{"compound": "Si3Ge2Sn", "space_group": "P3m1", "method": "DFT-HSE06", "calculated direct gap Eg,dir [eV]": 0.277}
{"compound": "Ca3GeSe4", "space_group": "Pmmm, orthorhombic", "method": "HSE06@PBE", "calculated direct gap Eg,dir [eV]": 1.970}
{"compound": "Pb3SnTi2O9", "space_group": "P4mm, tetragonal", "system": "(001) biaxial strain, ε = -1.5%", "method": "DFT-PBE", "calculated direct gap Eg,dir [eV]": 2.578}
{"compound": "B1 BaS", "system": "(001) biaxial strain, ε = +1%", "experiment": "unstrained BaS (NaCl structure, Fm-3m): smallest direct gap = 3.94 eV (2 K, at X)", "method": "WC", "calculated direct gap Eg,dir [eV]": 2.324}